Relaxed structures from a DFT study of perovskite SrZrO3 with 1 Ga for Zr and 1 interstitial H in 8 formula units; lowest arrangement found, stress-free

They can include metastable forms, forms that only their symmetry keeps from distorting, and reference structures, such as a clean host or a free molecule. Many lattices were held, and may come from another functional. Learned potentials proposed many of the starting structures, and made any amorphous part.

A crystal, started in the perovskite structure (1 Ga, 1 H, 24 O, 8 Sr and 7 Zr atoms), loosely relaxed in PBEsol with the lattice free:
41
Lattice="8.0696 -0.0147 0.0023 -0.0148 8.2201 -0.0023 0.0022 -0.0023 8.1434" pbc="T T T"
O 6.229 2.188 0.032
O 5.6 6.044 0.005
O 2.423 6.618 0.007
Sr 8.035 8.162 0.042
Sr 4.28 0.064 0.076
Sr 4.192 3.935 0.073
Sr 0.031 3.953 0.067
O 0.02 6.043 1.544
O 2.179 4.124 1.699
O 4.072 1.901 1.804
O 6.17 -0.011 1.913
Zr 2.031 2.043 2.018
Ga 6.039 2.021 2.025
Zr 2.039 6.179 1.957
Zr 6.073 6.14 2.051
O 8.029 2.145 2.232
O 5.927 4.069 2.189
O 1.875 8.209 2.4
O 4.023 6.24 2.573
Sr 3.968 0.136 4.024
Sr 7.945 0.257 4.008
O 5.865 1.897 4.042
Sr 7.821 3.84 3.971
Sr 4.07 4.088 4.03
O 2.266 2.359 4.066
O 1.377 5.848 4.075
H 0.392 6.085 4.109
O 6.753 6.215 4.079
O 4.04 6.36 5.576
O 1.742 8.209 5.743
O -0.003 2.325 5.855
O 5.779 4.088 5.93
Zr 2.022 2.047 6.113
Zr 6.041 2.025 6.124
Zr 6.086 6.132 6.108
Zr 2.052 6.178 6.193
O 6.316 8.186 6.27
O 4.03 1.706 6.358
O 2.334 4.119 6.437
O 0.025 5.923 6.619
O 1.707 1.774 8.137

A crystal, started in the perovskite structure (1 Ga, 1 H, 24 O, 8 Sr and 7 Zr atoms), relaxed in PBEsol with the lattice free:
41
Lattice="8.1782 -0.0121 -0.0327 -0.0121 8.1481 0.0441 -0.0326 0.0441 8.1266" pbc="T T T"
O 2.437 5.869 0.027
Sr 0.06 0.174 0.076
Sr 0.033 4.145 0.171
O 0.012 6.353 1.628
O 5.792 0.003 1.691
O 2.418 0.008 1.79
O 4.097 2.462 1.806
Zr 6.132 2.045 2.033
Zr 2.049 6.113 2.041
Zr 6.146 6.102 2.015
Zr 2.074 2.046 2.068
O 0.014 1.66 2.275
O 1.703 4.082 2.318
O 6.522 4.074 2.322
O 4.097 5.871 2.448
Sr 4.104 7.989 3.862
Sr 4.018 3.974 4.02
O 5.763 1.74 4.058
O 1.692 6.379 4.083
O 6.484 6.449 4.061
O 2.461 1.817 4.162
Sr 0.042 4.281 4.198
Sr 0.084 0.128 4.251
H 3.725 1.759 5.358
O 0.004 2.302 5.739
O 5.811 4.098 5.767
O 4.068 6.483 5.836
O 2.269 4.072 5.904
Zr 6.225 2.086 6.054
Zr 6.118 6.147 6.1
Zr 2.02 6.164 6.127
Ga 1.858 2.117 6.172
O 1.728 0.086 6.345
O 4.023 1.836 6.315
O 6.419 0.042 6.389
O -0.024 5.812 6.394
Sr 4.002 3.983 7.912
Sr 4.021 8.054 8.021
O 1.732 2.317 8.125
O 6.355 2.384 8.092
O 5.735 5.825 8.123

A crystal, started in the perovskite structure (1 Ga, 1 H, 24 O, 8 Sr and 7 Zr atoms), relaxed in r2SCAN+rVV10 with the lattice free:
41
Lattice="8.1993 -0.0102 -0.0243 -0.0102 8.1653 0.033 -0.0243 0.033 8.1422" pbc="T T T"
O 2.435 5.892 0.017
Sr 0.066 0.164 0.062
Sr 0.041 4.144 0.144
O 0.013 6.365 1.632
O 5.812 0.003 1.704
O 2.412 0.005 1.804
O 4.106 2.449 1.817
Zr 6.148 2.047 2.042
Zr 2.054 6.123 2.036
Zr 6.165 6.114 2.017
Zr 2.076 2.049 2.068
O 0.011 1.672 2.271
O 1.713 4.088 2.298
O 6.525 4.081 2.336
O 4.108 5.882 2.434
Sr 4.107 8.009 3.873
Sr 4.034 3.99 4.032
O 5.785 1.739 4.077
O 1.71 6.374 4.083
O 6.498 6.461 4.067
Sr 0.093 0.118 4.244
O 2.43 1.829 4.168
Sr 0.051 4.262 4.197
H 3.79 1.771 5.389
O 0.018 2.289 5.775
O 5.853 4.099 5.777
O 4.087 6.466 5.836
O 2.268 4.066 5.92
Zr 6.256 2.083 6.074
Zr 2.035 6.166 6.13
Zr 6.141 6.153 6.109
Ga 1.88 2.106 6.17
O 1.763 0.082 6.342
O 4.039 1.85 6.336
O 6.421 0.036 6.412
O -0.015 5.839 6.398
Sr 4.02 3.988 7.944
Sr 4.039 8.078 8.037
O 1.761 2.296 8.127
O 6.368 2.384 8.115
O 5.769 5.827 8.136

A crystal, started in the perovskite structure (1 Ga, 1 H, 24 O, 8 Sr and 7 Zr atoms), relaxed in LDA with the lattice free:
41
Lattice="8.1023 -0.0121 -0.0347 -0.0121 8.0763 0.0475 -0.0346 0.0475 8.0598" pbc="T T T"
O 2.432 5.805 0.029
Sr 0.059 0.185 0.08
Sr 0.03 4.112 0.183
O 0.012 6.303 1.595
O 5.726 0.004 1.661
O 2.414 0.01 1.763
O 4.06 2.465 1.798
Zr 6.076 2.028 2.016
Zr 6.088 6.048 1.998
Zr 2.03 6.061 2.027
Zr 2.056 2.03 2.054
O 0.016 1.628 2.256
O 1.671 4.047 2.317
O 6.483 4.039 2.313
O 4.06 5.813 2.446
Sr 4.069 7.915 3.825
O 5.709 1.709 4.022
Sr 3.977 3.933 3.988
O 6.437 6.408 4.029
O 2.45 1.79 4.136
O 1.665 6.337 4.053
Sr 0.082 0.14 4.23
Sr 0.039 4.254 4.181
H 3.654 1.737 5.285
O 0.006 2.285 5.694
O 5.749 4.066 5.704
O 2.248 4.035 5.848
O 4.029 6.439 5.782
Zr 6.157 2.069 6.002
Ga 1.84 2.104 6.13
Zr 2 6.114 6.082
Zr 6.059 6.096 6.052
O 3.976 1.82 6.246
O 1.708 0.094 6.305
O 6.359 0.044 6.354
O -0.025 5.754 6.354
Sr 3.964 3.938 7.836
Sr 3.982 7.985 7.943
O 6.29 2.382 8.025
O 1.717 2.312 8.06
O 5.666 5.76 8.057
